Simulation summary

Al substituting for In, with H added, near the a-HfO₂/a-In₃GaZn₂O₈ interface, 3.3 Å into the amorphous In3GaZn2O8 from interface 1 by HSE (remark: one site in one model; not checked against measurements) -> hydrogen binding energy with respect to interstitial H 6.3 Å into amorphous In₃GaZn₂O₈ (positive = bound), Fermi level in the middle of the amorphous In₃GaZn₂O₈ band gap -0.24 eV, EB, positive when bound, relative to interstitial H 6.3 Å deep in amorphous In₃GaZn₂O₈, EF = E_CBM of amorphous In₃GaZn₂O₈ -0.24 eV